First-principles data

1. NiGaSe2 (No. 43): MACE-MPA-0 (machine-learned potential) mean atomic volume 21 Å³/atom
2. Mn3CuAl4 (Pmmm), +2.4% biaxial strain in the (001) plane, other dimensions held: GGA-PBEsol total magnetic moment per atom 0.8 Bohr magnetons per atom
3. rock-salt zinc sulfide (No. 225), (001)-plane biaxial strain: -1.6%: r²SCAN n at 193 nm 1.818, absorption index k at 193 nm 2.502 [experiment: unstrained ZnS (cubic, F-43m): refractive index 2.4 (at 632 nm, 298 K)]
4. Ti6CoCu (No. 139): EAM (force field) GH 34.69 GPa, Hill-averaged Young's modulus 94.54 GPa, C11 182.7 GPa, C12 45.55 GPa, C13 112.4 GPa, C33 131.6 GPa
5. In3GaPAs3 (Cm), +1% biaxial strain in the (001) plane: evGW@r²SCAN calculated band-gap energy 0.5 eV
6. In3GaP3Sb (No. 38): SOGGA11 K0 60 GPa
7. InGa3NSb3 (No. 156): GGA-PBEsol calculated band-gap energy 0.0 eV
8. BaSiOSe2 (No. 19): r²SCANh calculated band-gap energy 4.1 eV
9. RuRh2Ga3 (No. 123): AM05 N(E) within ~0.2 eV of EF 0.305 states/eV per atom
10. L21 TiPd2Al: r²SCAN N(E) within ~0.2 eV of EF 0.796 states/eV per atom, avg. Fermi velocity vF 3.252 10⁵ m/s
11. TiNbRh6Pb4 (No. 65): PET-MAD-S 1.6 (machine-learned potential) (remark: doubtful: it relaxed to a cell whose proportions differ from the given one's by over 8%; without LO-TO splitting) highest Γ-point phonon frequency 291 1/cm
12. CoAg3Cu4 (No. 10): HSE calculated band-gap energy 0.0 eV
13. neptunium disilicide (No. 15), (001)-plane biaxial strain: +4.5%: GGA-PBEsol largest Np–ligand distance in the first coordination shell 3.101 angstrom, strain along the (001) plane normal -3.413 %
14. LuRu2GeC (No. 63): GGA-PBEsol mean atomic volume 15 Å³/atom
15. Cr8Ru (No. 139): OFR2 calculated band-gap energy 0.0 eV
16. MoSn4C5 (No. 156): HSE (remark: doubtful: it includes the strain energy of another functional's geometry) E_f 0.9 eV atom⁻¹